formula & space group & case & functional & remark & result \\
\hline
HfZr2PtAuNiAl3 & Imm2 & - & HSE06 hybrid DFT & - & V/N 17.2 Å³/atom \\
Ag2HgSnS3Te & Cm & (010) surface, 4.1 Å film & HISS & - & electron affinity 4.53 eV \\
La$_2$MgP$_2$ & - & (100)-oriented slab, about 12 Å thick (on the ordered crystal's own axes), with Sc for the outermost La & r2SCAN meta-GGA & - & DOS near E$_F$ (about ±0.2 eV) 0.520 states/eV per atom \\
In2GaSe2S & P3m1 & Br substituting for Se (site 2 of 4), 1 in 16 & r2SCAN+rVV10 & doubtful: the moment doesn't fit the electron count, so bands are partly filled on this k-mesh & total spin magnetic moment of the cell 0.778 Bohr magnetons; largest on-site spin moment 0.068 Bohr magnetons \\